1. Sb4 Se3 Te3 in Immm, (100) facet, t_film = 8.5 Å: r2SCAN+rVV10 (remark: doubtful) density of states within about 0.2 eV of the Fermi level 0.349 states/eV per atom
2. Sc2FeAg in P4/mmm, neutral Ag interstitial, 32-atom cell: DFT-HSE06 density of states within about 0.4 eV of the Fermi level 0.334 states/eV per atom
3. Hf4Fe2PdPtSb4 in I-4: DFT-HSE06 formation energy -0.63 eV per atom
4. Zr3Ta3Al2C4 in P3m1: DFT-PBEsol density of states within about 0.4 eV of the Fermi level 0.319 states/eV per atom